Sb2AsS2 in C2/m, Si substituting for As, 1 in 6 by r2SCAN+D3(BJ) → calculated largest gap near EF 0.461 eV, calculated E_gap (HOMO-LUMO) 0.000 eV
Cd4S3Te in P-4m2, As substitutional on S (site 2 of 2), substituted fraction x = 1/12 by HSE (remark: doubtful: the run may have ended in a false, metastable or unconverged electronic or spin state) → calculated largest gap near EF 1.296 eV, calculated E_gap (HOMO-LUMO) 0.000 eV
BaWO4 in C2/c, As substituting for W, 1 in 4 by HSE → calculated largest gap near EF 5.159 eV, calculated E_gap (HOMO-LUMO) 0.789 eV, total spin magnetic moment of the cell 1 μ_B, largest local magnetic moment (spin contribution) 0.224 μ_B
MgCdSSe in Pm by DFT-LDA → calculated largest gap near EF 1.315 eV, calculated E_gap (HOMO-LUMO) 1.315 eV